Simulation summary

(O₂)_i in a-InZnO (In:Zn = 1:2), at a site beside a void where it rests at charge 0 as a triplet O2 molecule, with O bonded to Zn at 2.17 Å, Zn at 2.43 Å, and O bonded to no metal by DD-PBE0 (remark: a learned potential made the glass; not checked against measurements, and a related check on crystals missed; one site in one model) → (0/2−) defect level below the bottom of the conduction band 0.82 eV, (0/−) defect level below the bottom of the conduction band 1.27 eV, (−/2−) defect level below the bottom of the conduction band 0.38 eV
interstitial H in amorphous In-Ga-Zn oxide (In:Ga:Zn = 4:1:1), 174-atom sample no. 4 by r2SCAN meta-GGA (remark: a learned potential made the glass; not checked against measurements; the RPA puts such levels lower in energy; the trap may ionise in a larger cell) → trap depth below EC of the (+1/-1) level, with the energetically preferred site taken for each charge -1.06 eV